InAl3AsSb3 (#156) by SCAN => V/N 29.1 Å3/atom
OsNi6Cu (#123) by DFT (r2SCAN) => V/N 11.0 Å3/atom
MgAlAsSe (#160) by DFT (r2SCAN) => V/N 24.5 Å3/atom
Cs3RbS2 (P-4m2) by optB88-vdW => V/N 42.9 Å3/atom
MgPbP2 (I-42d) by PET-OMat-S (machine-learned potential) => V/N 27.2 Å3/atom
Ba3Nb2TiO9 (#164) by DFT (PBEsol) => V/N 13.2 Å3/atom
Li2CaPbCl6 (#146) by hybrid DFT (HSE06) => V/N 24.6 Å3/atom
MnFeCo3Ni2Pd (#12) by PET-OMat-S (machine-learned potential) => V/N 11.8 Å3/atom
BaCaSnAs2 (#36) by DFT (PBEsol) => V/N 29.4 Å3/atom
RuRhCo6 (#25), (001) in-plane biaxial strain of -1% by PET-OMat-S (machine-learned potential) => V/N 11.6 Å3/atom
Mn2Rh5Cu (I4/mmm), at 16 GPa by PET-OMat-S (machine-learned potential) (remark: not the ground state) => V/N 12.2 Å3/atom
CdBe3S3Se (#25) by DFT (r2SCAN) => V/N 17.5 Å3/atom